Formula	System	Method	Remark	Result
HCOOH* → HCOO* + H* on Ru(0001) already carrying 5.9 × 10¹⁴ CO/cm²	slab cell with a surface area of 1.02 nm²	harmonic transition-state theory on r2SCAN+rVV10//rev-vdW-DF2	the same calculation in rev-vdW-DF2 missed its lab check on clean surfaces' barriers; any barrier to entering the layer is left out	log10 of the reactive uptake coefficient at 300 °C, excluding site blocking by the layer 0.0
reaction Ir(C2H4)2(acac)* → Ir(C2H4)(acac)* + C2H4* on Ir(211) precovered with 2.2 B per nm²	1.82 nm² cell, acac: acetylacetonate	harmonic transition-state theory on RPBE//rev-vdW-DF2	DFT didn't follow the whole path; may be too fast, as any rise to the separated fragments isn't counted	base-10 logarithm of the reactive sticking coefficient at 300 °C -4.3
reaction (CH3)3CNH2* → CH3C(CH2)(CH3)NH2* + H* on Rh(111) precovered with 1.3 hfac per nm²	1.57 nm² cell, hfac: hexafluoroacetylacetonate	harmonic transition-state theory on rev-vdW-DF2	this method missed its lab check on clean surfaces' barriers; any barrier to entering the layer is left out; may be too fast, as any rise to the separated fragments isn't counted	log10 of the reactive uptake coefficient at 300 °C, excluding site blocking by the layer 0.0
the reaction HI* → H* + I* on Mo(110) precovered with 1.7 C6H6 per nm²	1.75 nm² cell	harmonic transition-state theory on RPBE//rev-vdW-DF2	any barrier to entering the layer is left out	log10 of the reactive uptake coefficient at 300 °C, excluding site blocking by the layer -0.8
the reaction MoH2Cp2* → MoHCp2* + H* on Si-terminated tetragonal MoSi2(112) precovered with 6.1 Cl per nm²	1.65 nm² cell	harmonic transition-state theory on r2SCAN+rVV10//rev-vdW-DF2	the same calculation in rev-vdW-DF2 missed its lab check on clean surfaces' barriers; the surface itself rearranges; the layer rearranges into a higher form than its reference, and a lower one may exist; the search may have missed a lower arrangement of the layer; may include a further rebuilding of the surface; getting through the layer probably has a higher barrier; may be too fast, as any rise to the separated fragments isn't counted	log10 of the reactive uptake coefficient at 300 °C, excluding site blocking by the layer -0.3
reaction NiCp(NO)* → Ni(cyclo[CCHCHCHCH])(NO)* + H* on Ni/Si-terminated NiSi(111) precovered with 5.2 Cl per nm²	slab cell with a surface area of 1.16 nm²	harmonic transition-state theory on RPBE//rev-vdW-DF2	the barrier may be too high, as the path starts above the reactants' lowest state; the layer rearranges into a higher form than its reference, and a lower one may exist; the search may have missed a lower arrangement of the layer; may be too fast, as any rise to the separated fragments isn't counted	log10 of the reactive uptake coefficient at 300 °C, excluding site blocking by the layer -28.6